Calculated properties

RbLiGeF6 (space group P312)
functional: r2SCAN shifted to the HSE06 gap
direct absorption onset at α = 1 μm⁻¹: 9.10 eV
computed absorption onset relative to the band gap: 0.39 eV
direct absorption onset at α = 10 μm⁻¹: 9.48 eV
coefficient of direct absorption for 589 nm light: 0.00 per μm
ideal solar cell efficiency for a 0.5 μm thick absorber with direct absorption only: 0.0 %

Ho$_2$K$_3$Se$_6$Tm (space group No. 12)
functional: r2SCAN+rVV10 shifted to the HSE06 gap
remark: 4f levels left out
direct absorption onset at α = 1 μm⁻¹: 3.62 eV
computed absorption onset relative to the band gap: 0.88 eV
direct absorption onset at α = 10 μm⁻¹: 3.71 eV
coefficient of direct absorption for 589 nm light: 0.00 per μm
ideal solar cell efficiency for a 0.5 μm thick absorber with direct absorption only: 0.6 %

BiO$_8$ScV$_2$ (space group No. 164)
functional: r2SCAN shifted to the HSE06 gap
direct absorption onset at α = 1 μm⁻¹: 4.25 eV
computed absorption onset relative to the band gap: 0.27 eV
direct absorption onset at α = 10 μm⁻¹: 4.40 eV
coefficient of direct absorption for 589 nm light: 0.00 per μm
ideal solar cell efficiency for a 0.5 μm thick absorber with direct absorption only: 0.0 %

Ba$_2$H$_7$InO$_7$ (space group No. 15)
functional: r2SCAN shifted to the HSE06 gap
direct absorption onset at α = 1 μm⁻¹: 5.65 eV
computed absorption onset relative to the band gap: 0.22 eV
direct absorption onset at α = 10 μm⁻¹: 6.53 eV
coefficient of direct absorption for 589 nm light: 0.00 per μm
ideal solar cell efficiency for a 0.5 μm thick absorber with direct absorption only: 0.0 %

CrNb$_2$O$_6$ (space group No. 15)
functional: r2SCAN+U shifted to the HSE06 gap
direct absorption onset at α = 1 μm⁻¹: 2.81 eV
computed absorption onset relative to the band gap: 0.05 eV
direct absorption onset at α = 10 μm⁻¹: 3.07 eV
coefficient of direct absorption for 589 nm light: 0.00 per μm
ideal solar cell efficiency for a 0.5 μm thick absorber with direct absorption only: 6.9 %

Ga$_2$Se$_3$ (gallium(III) selenide) (space group No. 109)
functional: r2SCAN+rVV10 shifted to the HSE06 gap
direct absorption onset at α = 1 μm⁻¹: 2.86 eV
computed absorption onset relative to the band gap: 0.05 eV
direct absorption onset at α = 10 μm⁻¹: 3.65 eV
coefficient of direct absorption for 589 nm light: 0.00 per μm
ideal solar cell efficiency for a 0.5 μm thick absorber with direct absorption only: 5.9 %

C$_{10}$H$_{22}$Cl$_2$N$_2$O$_4$ (space group No. 2)
functional: r2SCAN+rVV10 shifted to the HSE06 gap
direct absorption onset at α = 1 μm⁻¹: 6.66 eV
computed absorption onset relative to the band gap: 0.03 eV
direct absorption onset at α = 10 μm⁻¹: 6.96 eV
coefficient of direct absorption for 589 nm light: 0.00 per μm
ideal solar cell efficiency for a 0.5 μm thick absorber with direct absorption only: 0.0 %

C$_{11}$H$_7$Cl$_3$N$_2$O (space group No. 2)
functional: r2SCAN+rVV10 shifted to the HSE06 gap
direct absorption onset at α = 1 μm⁻¹: 4.51 eV
computed absorption onset relative to the band gap: 0.20 eV
direct absorption onset at α = 10 μm⁻¹: 4.56 eV
coefficient of direct absorption for 589 nm light: 0.00 per μm
ideal solar cell efficiency for a 0.5 μm thick absorber with direct absorption only: 0.0 %

Bi$_2$O$_7$Y$_2$ (space group No. 8)
functional: r2SCAN shifted to the HSE06 gap
direct absorption onset at α = 1 μm⁻¹: 2.95 eV
computed absorption onset relative to the band gap: 0.19 eV
direct absorption onset at α = 10 μm⁻¹: 3.01 eV
coefficient of direct absorption for 589 nm light: 0.00 per μm
ideal solar cell efficiency for a 0.5 μm thick absorber with direct absorption only: 4.8 %

NaGaSn2Cl6 (space group R3)
functional: r2SCAN+rVV10 shifted to the HSE06 gap
direct absorption onset at α = 1 μm⁻¹: 4.19 eV
computed absorption onset relative to the band gap: 0.18 eV
direct absorption onset at α = 10 μm⁻¹: 4.24 eV
coefficient of direct absorption for 589 nm light: 0.00 per μm
ideal solar cell efficiency for a 0.5 μm thick absorber with direct absorption only: 0.0 %

Cl$_7$CsSn$_2$Tl$_2$ (space group No. 44)
functional: r2SCAN+rVV10 shifted to the HSE06 gap
direct absorption onset at α = 1 μm⁻¹: 2.79 eV
computed absorption onset relative to the band gap: 0.00 eV
direct absorption onset at α = 10 μm⁻¹: 3.04 eV
coefficient of direct absorption for 589 nm light: 0.00 per μm
ideal solar cell efficiency for a 0.5 μm thick absorber with direct absorption only: 7.1 %

F$_4$LiNi (space group No. 12)
functional: r2SCAN+U shifted to the HSE06 gap
direct absorption onset at α = 1 μm⁻¹: 3.60 eV
computed absorption onset relative to the band gap: 0.23 eV
direct absorption onset at α = 10 μm⁻¹: 4.52 eV
coefficient of direct absorption for 589 nm light: 0.00 per μm
ideal solar cell efficiency for a 0.5 μm thick absorber with direct absorption only: 0.8 %

C10H14Cl2MnN2O2 (space group P-1)
functional: r2SCAN+rVV10 shifted to the HSE06 gap
direct absorption onset at α = 1 μm⁻¹: 5.61 eV
computed absorption onset relative to the band gap: 1.75 eV
direct absorption onset at α = 10 μm⁻¹: 5.80 eV
coefficient of direct absorption for 589 nm light: 0.00 per μm
ideal solar cell efficiency for a 0.5 μm thick absorber with direct absorption only: 0.0 %

Dy$_2$Na$_3$S$_6$Sm (space group No. 12)
functional: r2SCAN shifted to the HSE06 gap
remark: 4f levels left out
direct absorption onset at α = 1 μm⁻¹: 3.92 eV
computed absorption onset relative to the band gap: 0.76 eV
direct absorption onset at α = 10 μm⁻¹: 3.98 eV
coefficient of direct absorption for 589 nm light: 0.00 per μm
ideal solar cell efficiency for a 0.5 μm thick absorber with direct absorption only: 0.1 %

H$_8$N$_2$O$_5$S$_2$ (space group No. 62)
functional: r2SCAN+rVV10 shifted to the HSE06 gap
direct absorption onset at α = 1 μm⁻¹: 5.00 eV
computed absorption onset relative to the band gap: 0.01 eV
direct absorption onset at α = 10 μm⁻¹: 5.11 eV
coefficient of direct absorption for 589 nm light: 0.00 per μm
ideal solar cell efficiency for a 0.5 μm thick absorber with direct absorption only: 0.0 %

PtF$_4$ (platinum tetrafluoride) (space group No. 43)
functional: r2SCAN shifted to the HSE06 gap
direct absorption onset at α = 1 μm⁻¹: 3.45 eV
computed absorption onset relative to the band gap: 0.02 eV
direct absorption onset at α = 10 μm⁻¹: 3.59 eV
coefficient of direct absorption for 589 nm light: 0.00 per μm
ideal solar cell efficiency for a 0.5 μm thick absorber with direct absorption only: 1.4 %